formula; symmetry; system; functional; remark; initial slope dρ_H/dB of the ordinary Hall resistivity for B ∥ a at 295 K (negative if electron-like) [×10⁻¹⁰ m³/C]; low-field ordinary R_H (295 K, H ∥ c) [×10⁻¹⁰ m³/C]; directional mean of the ordinary Hall coefficient for ω_cτ ≪ 1 at 295 K (R_H < 0 for electrons) [×10⁻¹⁰ m³/C]
yttrium platinum boride (YPt2B); P6_222, #180; r2SCAN structure; PBEsol + Boltzmann transport with a constant relaxation time; "the same calculation in r2SCAN missed its lab check on Hall coefficients for a constant mean free path; the mean Hall coefficient's sign depends on the scattering that is assumed"; -29.7; -34.7; -31.4